compound & system & method & remark & result \\
\hline
CH$_{3}$* dissociation to CH$_{2}$* + H* at the (100) surface of iridium & - & r2SCAN+rVV10//rev-vdW-DF2 & the same calculation in rev-vdW-DF2 missed its lab check & E$_{TS}$ − E$_{IS}$, with the adsorbed reactant as initial state 0.12 eV \\
reaction Ru(dmpd)2* → Ru(CH3C(CH)CHC(CH2)CH3)(dmpd)* + H* on Ru(0001) precovered with 1.3 dmpd per nm² & 1.59 nm² cell, dmpd: 2,4-dimethylpentadienyl & optB88-vdW//rev-vdW-DF2 & the same calculation in rev-vdW-DF2 missed its lab check on clean surfaces' barriers & E$_{TS}$ − E$_{IS}$, with the adsorbed reactant as initial state 0.38 eV; E$_{TS}$(covered) − E$_{TS}$(clean), both relative to the gas phase 0.33 eV \\